First-principles data

At the PBE+U level, rhombohedral TiAlO3 (R3c) shows a net spin moment of 0.20 Bohr magnetons per atom.

At the LDA level, the (11-20) surface plane of CuPt-ordered InGaSb$_2$ (4.5 Å film) shows a conduction band minimum below the vacuum level of 3.89 eV.

At the PBE level, the (010) surface plane of monoclinic AuAl (No. 11) (8.7 Å film) shows a mean density of states in a window of roughly ±0.4 eV centred on E$_F$ of 0.330 states/eV per atom.

At the PBE level, the (10-11) surface plane of rhombohedral Au$_4$Ag (No. 166) (7.6 Å film) shows a surface energy of 0.84 J/m2.

At the PET-OMat-S (machine-learned potential) level, Va$_{Nb}^{0}$ in a sheet of NbSe$_2$ (under +2.4% of biaxial strain in its plane, 36-atom cell, Nb-rich) shows a defect formation energy of 4.31 eV.

As measured, Ni (Fm-3m) has a mean surface energy of 1.73 J/m². At the PW91 level, the (111) surface plane of cubic Ni (No. 225) (10.0 Å film) shows a surface energy of 1.88 J/m2.

According to PBEsol, cubic Cu$_4$OS (No. 215) has a unit-cell parameter a of 4.530 Å, a density ρ of 5.399 g/cm3, an average nearest-neighbor distance ⟨d$_{NN}$⟩ of 1.876 Å and an average bond length from S to its 4 closest atoms of 2.090 Å.

At the PBE level, orthorhombic Pb$_2$TiSnO$_6$ (No. 38) shows a relative permittivity ε$_r$ (electronic contribution, averaged over directions) of 6.256.

According to WC, the (10-10) surface of ZrTa2C3 (P-3m1) (11.0 Å film) has a computed electronic band gap of 0.00 eV.

According to MACE-MPA-0 (machine-learned potential), a sheet of AlB3N4 has an E$_{form}$ of -0.99 eV/atom.

According to HSE06@PBE, the (010) surface of SnGeO4 (P21/c) (4.9 Å film) has a valence band maximum below the vacuum level of 8.84 eV.

At the PBE level, a (110) film of SiS2 (about 10 Å thick) shows a unit-cell parameter a of 7.991 Å, a b of 8.715 Å, an average nearest-neighbor distance ⟨d$_{NN}$⟩ of 2.096 Å and an out-of-plane distance between the outermost atoms of 9.818 Å.